First-principles data

[DD-PBE0] N_O defect in amorphous InGaZnO4 with a low mass density of 5.24 g cm⁻³, in place of an O atom that had two Ga neighbors at 1.81 and 1.85 Å and one Zn neighbor at 2.01 Å (remark: a learned potential made the glass; not checked against measurements, and a related check on crystals missed; a single hole may be bound too weakly; one site in one model; may include the glass's own relaxation): transition level below conduction band (+1/0) = 1.84 eV, transition level above valence band (+1/0) = 1.90 eV